DFT results

rev-vdW-DF2 predicts that the (010) surface plane of Ga₂S₂Se (Cc) (film 6.6 angstroms in thickness) has a calculated VBM–CBM gap of 1.85 eV. PBEsol gives ordered CdS₀.₅Te₀.₅ (P3m1) (biaxially strained by +3% in the ordered crystal's own (0001) plane) a length of lattice vector a of 4.477 Å and a cell length c of 6.960 Å. PET-OMAD-S+D3(BJ) (machine-learned potential) gives a substitutional arsenic impurity at the sulfur site (AsS) in MoSSe (P-6m2) (on 1 of 8 sublattice sites) an energy of substitution of 1.55 eV. LDA gives the (311) surface of Ni (Fm-3m) (11.4 Å film) a surface formation energy of 2.95 J/m². In the lab, Ni (Fm-3m) shows a mean surface energy of 2.28 J/m² (crystal-vapor). HSE06 gives a substitutional germanium impurity (GeSi) (site 2 of 2) in R8 silicon (R-3) (on 1 of 32 sublattice sites) a calculated widest band gap in the vicinity of the Fermi level of 0.268 eV and a calculated E_LUMO − E_HOMO of 0.268 eV. Experimentally, undoped Si (phase not stated) has a band gap of 1.1 eV (indirect, bulk). LDA gives a (100)-cut slab of strontium monosilicide (SrSi) (approximately 9 Å thick, with Sc on the outermost Sr sites) an average nearest-neighbor distance ⟨d_NN⟩ of 2.696 Å, a z_max − z_min of the atomic positions of 6.672 Å and a nearest-neighbor distance between a substituted site and the rest of the film of 2.704 Å. HSE06@PBE predicts that ordered Si₀.₅Sn₀.₂₅Ge₀.₂₅ (P2₁/m) has a calculated VBM–CBM gap of 0.71 eV. LDA gives a sheet of VF4 an E_vac − E_VBM of 7.33 eV. LDA predicts that the (100) surface plane of MgZn₂Te₃ (Imm2) (film 8.7 angstroms in thickness) has a calculated lowest direct bandgap of 1.935 eV. RPBE gives the (11-20) surface plane of ordered Sn₀.₂₅Ge₀.₇₅ (R3m) (hydrogen-terminated film, 8.5 Å thick) a calculated VBM–CBM gap of 0.73 eV. HSE06 gives a sheet of CrPSe4 (C2/m) (2 layers) a calculated VBM–CBM gap of 1.00 eV. PBE gives Ti₂NiSn (Ama2) a volume of 16.6 Å^3/atom. r2SCAN gives a (0001)-cut slab of Pt₂Ga₃ (approximately 10 Å thick, with Al on the outermost Ga sites) a DOS within ~0.2 eV of E_F of 0.186 states/eV per atom. GLLB-SC gives SnPbGe₂Bi₄Te₁₀ (P1) (remark: doubtful) an electron effective mass m* of 0.20 m₀. PBE gives a (010)-cut slab of InAl₂P₃ (slab thickness ca. 12 Å, Miller indices {110} in the underlying cubic lattice, Sb substitution at the outermost P positions) an E_vac − E_VBM of 4.43 eV. PET-MAD-S 1.6 (machine-learned potential) predicts that a neutral missing mercury atom (VHg) in ordered Cd₀.₅Hg₀.₅Se₀.₅Te₀.₅ (P3m1) (36-atom supercell, referenced to the pure elements) has an E_form of 1.79 eV. PBE predicts that the (010) surface plane of ordered Mg₀.₂₅Zn₀.₇₅O (Amm2) (film 11.9 angstroms in thickness) has a surface formation energy of 2.55 J/m². WC gives a substitutional antimony impurity at the silicon site (SbSi) in low kalsilite (KAlSiO₄) (on 1 of 6 sublattice sites) a total spin moment per cell of 1 μB and a largest single-site spin moment (m_max) of 0.156 μB. PBE+D3(BJ) gives SnPtSe₄ (C2/c) a volume of 22.7 Å^3/atom. PBE predicts that the (010) surface plane of ordered Ta₀.₅Nb₀.₅P (Imm2) (film 8.3 angstroms in thickness) (remark: doubtful: it includes the strain energy of another functional's geometry) has a surface formation energy of 2.78 J/m². LDA predicts that Si3Ge3N8 (C2) has an E_mix (ref. Si₃N₄ and Ge₃N₄, both I-43d) of -1.219 meV per atom. HSE06 predicts that the (11-20) surface plane of KYS₂ (R-3m) (film 4.1 angstroms in thickness) has an E_vac − E_VBM of 5.96 eV. PBEsol predicts that the (110) surface plane of B2 iron rhodium (Pm-3m) (film 12.6 angstroms in thickness) has an average nearest-neighbor distance ⟨d_NN⟩ of 2.539 Å, a film thickness t from the outermost nuclear positions of 10.60 Å and a closest atom–atom distance of 2.478 Å. PBE gives the (010) surface plane of ordered Zr₀.₅Ti₀.₅S₂ (P2₁/m) (film 3.7 angstroms in thickness) (remark: doubtful: it includes the strain energy of another functional's geometry) a surface formation energy of 0.19 J/m².